compound & space group & case & theory & calculated VBM–CBM gap [eV] \\
\hline
rhombohedral Mg$_{2}$O$_{8}$P$_{2}$Sr & R3m & - & HSE06 & 5.37 \\
triclinic Au$_{2}$H$_{8}$Sn & P$\bar{1}$ & - & PBEsol+D3(BJ) & 0.00 \\
tetragonal Al$_{2}$GeS & I$\bar{4}$2d & at 2 GPa & PBEsol+D3(BJ) & 1.03 \\
tetragonal HfN$_{8}$Si$_{5}$ & I$\bar{4}$ & - & PBEsol & 3.34 \\
rhombohedral La$_{2}$MgO$_{6}$Sn & R$\bar{3}$ & constrained to the MgLa$_{2}$VO$_{6}$ lattice & HSE06 & 6.34 \\
rhombohedral BiAlO3 & R3c & -0.5% biaxial strain in the (11-20) plane & DD-r2SCANH & 4.67 \\
trigonal HfI$_{6}$Ru & P$\bar{3}$1m & - & HSE06 & 2.18 \\
CaSrPBr & R3m & - & HSE06 & 2.40 \\